Li3Mn4PaO12 [#204]; r²SCAN+U; calculated least direct gap 1.28 eV; calculated band gap with spin-orbit coupling 1.12 eV
Bi4V2O11 [#2]; GW (G₀W₀@r²SCAN); calculated least direct gap 3.72 eV; quasiparticle weight at valence top 0.76; quasiparticle weight at conduction bottom 0.74; calculated band gap with spin-orbit coupling 3.64 eV; calculated least direct gap with spin-orbit coupling 3.64 eV
Rb2PdPt2S4 [#69]; HSE06; calculated least direct gap 1.82 eV; calculated band gap with spin-orbit coupling 1.77 eV; calculated least direct gap with spin-orbit coupling 1.77 eV
RbPaGeO5 [#15]; HSE06; calculated least direct gap 5.22 eV; calculated band gap with spin-orbit coupling 4.87 eV; calculated least direct gap with spin-orbit coupling 4.87 eV
BaCr(BO3)2 [#2]; r²SCAN+U; calculated least direct gap 0.51 eV
Cd2SiAs4 [#62]; HSE06; calculated least direct gap 1.15 eV; calculated band gap with spin-orbit coupling 0.77 eV
BaIr2P2 [#154]; HSE06; calculated least direct gap 0.50 eV; calculated band gap with spin-orbit coupling 0.34 eV; calculated least direct gap with spin-orbit coupling 0.44 eV
C10H14N2NiO6 [#4]; HSE06; calculated least direct gap 4.19 eV